Calculated properties

Calculations on Mn3ClF5 [Cmmm, #65] with r²SCAN+U shifted to the HSE06 gap yield a long-wavelength refractive index of 1.60, a high-frequency dielectric constant ε∞ of 2.56, a refractive index at a wavelength of 589 nm of 1.62, a birefringence in the long-wavelength limit of 0.071, a Δn at 589 nm of 0.076 and a νd of 52. Calculations on BiCe2Cs3Te6 [C2/m, #12] with r²SCAN+rVV10 shifted to the HSE06 gap yield a long-wavelength refractive index of 2.36, a high-frequency dielectric constant ε∞ of 5.59, a refractive index at a wavelength of 589 nm of 2.50, a birefringence in the long-wavelength limit of 0.124, a Δn at 589 nm of 0.161 and a νd of 13. Calculations on PdF2 [Pbca, #61] with r²SCAN shifted to the HSE06 gap yield a long-wavelength refractive index of 2.06, a high-frequency dielectric constant ε∞ of 4.24, a refractive index at a wavelength of 589 nm of 2.25, a birefringence in the long-wavelength limit of 0.381, a Δn at 589 nm of 0.455 and a threshold energy for direct absorption of 1 per micrometer of 2.74 eV. With r²SCAN shifted to the HSE06 gap, we obtain for NaCaLuH6 [P-6] a long-wavelength refractive index of 1.99, a high-frequency dielectric constant ε∞ of 3.97, a refractive index at a wavelength of 589 nm of 2.06, a birefringence in the long-wavelength limit of 0.007, a Δn at 589 nm of 0.000 and a νd of 21. With r²SCAN+U shifted to the HSE06 gap, we obtain for Ti3CrLa3O12 [P1, #1] a long-wavelength refractive index of 2.24, a high-frequency dielectric constant ε∞ of 5.04, a refractive index at a wavelength of 589 nm of 2.32, a birefringence in the long-wavelength limit of 0.026, a Δn at 589 nm of 0.027 and a νd of 21. With r²SCAN+rVV10 shifted to the HSE06 gap, we obtain for BeZn2Cl6 [C2/c, #15] a long-wavelength refractive index of 1.72, a high-frequency dielectric constant ε∞ of 2.94, a refractive index at a wavelength of 589 nm of 1.74, a birefringence in the long-wavelength limit of 0.029, a Δn at 589 nm of 0.030 and a νd of 46. Calculations on RaCdOTe [P63mc] with r²SCAN+rVV10 shifted to the HSE06 gap yield a long-wavelength refractive index of 2.34, a high-frequency dielectric constant ε∞ of 5.46, a refractive index at a wavelength of 589 nm of 2.52, a birefringence in the long-wavelength limit of 0.156, a Δn at 589 nm of 0.252 and a threshold energy for direct absorption of 1 per micrometer of 2.42 eV. Calculations on KU3O9 [Cmmm] with r²SCAN+U shifted to the HSE06 gap yield a long-wavelength refractive index of 2.04, a high-frequency dielectric constant ε∞ of 4.18, a refractive index at a wavelength of 589 nm of 2.12, a birefringence in the long-wavelength limit of 0.059, a Δn at 589 nm of 0.068 and a νd of 18. Calculations on Sc2CaTe4 [Imma, #74] with r²SCAN+rVV10 shifted to the HSE06 gap yield a long-wavelength refractive index of 2.96, a high-frequency dielectric constant ε∞ of 8.78, a refractive index at a wavelength of 589 nm of 3.87, a birefringence in the long-wavelength limit of 0.076, a Δn at 589 nm of 0.328 and a threshold energy for direct absorption of 1 per micrometer of 1.63 eV. With r²SCAN+rVV10 shifted to the HSE06 gap, we obtain for Rb3HSe [Pm-3m, #221] a long-wavelength refractive index of 1.88, a high-frequency dielectric constant ε∞ of 3.55, a refractive index at a wavelength of 589 nm of 1.97, a νd of 13, a threshold energy for direct absorption of 1 per micrometer of 3.43 eV and a calculated excess of the optical onset over the energy gap of 0.02 eV. With r²SCAN+rVV10 shifted to the HSE06 gap, we obtain for C12H14N4O4 [P-1, #2] a long-wavelength refractive index of 1.94, a high-frequency dielectric constant ε∞ of 3.75, a refractive index at a wavelength of 589 nm of 2.16, a birefringence in the long-wavelength limit of 0.731, a Δn at 589 nm of 1.086 and a threshold energy for direct absorption of 1 per micrometer of 2.56 eV. With r²SCAN shifted to the HSE06 gap, we obtain for ferroelectric NbLiO3 [R3c, #161] a long-wavelength refractive index of 2.17, a high-frequency dielectric constant ε∞ of 4.69, a refractive index at a wavelength of 589 nm of 2.23, a birefringence in the long-wavelength limit of 0.098, a Δn at 589 nm of 0.107 and a νd of 26. When it is measured, the refractive index is 2.2 (at 1060 nm, 298 K), the electronic permittivity is 4.5 (single crystal, at 1060 nm, square of refractive index at 1.06 um) and the size of the birefringence is 0.0919 (single crystal, at 600 nm).